DFT results

At the HSE03 level, tetragonal Pt8Co (I4/mmm) (+1.5% biaxial strain in the (001) plane) shows a density of states within about 0.2 eV of the Fermi level of 0.665 states/eV per atom, a spin polarisation near the Fermi level of -4.75 %, a largest spin moment on one atom of 2.530 μB, an energy relative to the unstrained cell of 4.642 meV/atom and a mean in-plane stress, positive in tension of 3.339 GPa.
At the DFT (LDA) level, cubic Co7Rh (Fm-3m) shows a density of states within about 0.2 eV of the Fermi level of 1.422 states/eV per atom, a spin polarisation near the Fermi level of -49.46 % and a largest spin moment on one atom of 1.805 μB.
At the DFT (LDA) level, Sc3Se (Cmcm) shows a density of states within about 0.2 eV of the Fermi level of 1.006 states/eV per atom.
At the DFT-r2SCAN level, SrAl2 (P4/nmm) shows a density of states within about 0.2 eV of the Fermi level of 0.201 states/eV per atom, a Drude plasma energy (mean over directions) of 2.103 eV, a Drude plasma energy (in the basal plane) of 2.517 eV, a resistivity times mean free path, ρλ (mean over directions) of 57.78 10⁻¹⁶ Ω m² and a resistivity times mean free path, ρλ (in the basal plane) of 43.97 10⁻¹⁶ Ω m².
At the MS2 level, monoclinic Ti2HfScC4 (P2/m) shows a density of states within about 0.2 eV of the Fermi level of 0.282 states/eV per atom.
According to r2SCAN+SOC, tetragonal Hf2CO (P4/mmm) has a density of states within about 0.2 eV of the Fermi level of 0.320 states/eV per atom.
At the AM05 level, orthorhombic nickel monoboride (NiB) (Cmcm) (+2.25% shear strain between [100] and [010]) shows a density of states within about 0.2 eV of the Fermi level of 0.291 states/eV per atom and a mean Fermi velocity of 4.435 10⁵ m/s.
At the TM level, trigonal In3NAsSb (P3m1) shows a density of states within about 0.2 eV of the Fermi level of 0.171 states/eV per atom.
At the DFT (LDA) level, HgGeS (P3m1) (remark: doubtful: it relaxed to a cell whose proportions differ from the given one's by over 8%) shows a density of states within about 0.2 eV of the Fermi level of 0.241 states/eV per atom and a mean Fermi velocity of 7.997 10⁵ m/s.
At the WC level, tetragonal In2CuAgAu2 (P-4m2) shows a density of states within about 0.2 eV of the Fermi level of 0.377 states/eV per atom.
At the DFT (LDA) level, trigonal PtTiTe4 (P-3m1) shows a density of states within about 0.2 eV of the Fermi level of 0.438 states/eV per atom.
According to DFT (LDA), tetragonal AuAg2 (I4/mmm) (+3% biaxial strain in the (001) plane) has a density of states within about 0.2 eV of the Fermi level of 0.272 states/eV per atom, a mean Fermi velocity of 11.92 10⁵ m/s and a mean in-plane stress, positive in tension of 1.183 GPa.